Calculated properties

r²SCAN gives ZrMoAl [Amm2] a ρλ along the worst axis of 21.7 ×10⁻¹⁶ Ω m².
r²SCAN gives Ba2Ag3Zn2 [Cmcm] a ρλ along the worst axis of 30.2 ×10⁻¹⁶ Ω m².